DFT results

| formula | space group | theory | σ_abs/V for a small spherical nanoparticle in water at λ = 400–700 nm [μm²/μm³] | σ_abs/V for a small spherical nanoparticle in water at λ = 700–1350 nm [μm²/μm³] |
|---|---|---|---|---|
| CaPt4In | F-43m | DFT (r2SCAN) | 13 | 5.2 |
| PtIr₄Nb₅ | P4/mmm | DFT (r2SCAN) | 9.1 | 5.7 |
| GaPd₃ | P4/mbm | DFT (r2SCAN) | 17 | 4.2 |
| BiAlSr | Pnma | r2SCAN+rVV10 | 12 | 3.0 |
| Tl₂EuNa | Fm-3m | DFT (r2SCAN) | 28 | 3.5 |
| Ru2CrGa | Fm-3m | DFT (r2SCAN) | 6.8 | 2.2 |
| ScCu4Si2 | P42/mnm | DFT (r2SCAN) | 19 | 5.6 |
| Sr2IrSbN | P4/mmm | r2SCAN+rVV10 | 21 | 6.5 |